Simulation summary

Calculations on BiSbTeSe2 (space group R3m, No. 160) with rev-vdW-DF2 yield a cell volume per atom of 29.9 Å³/atom.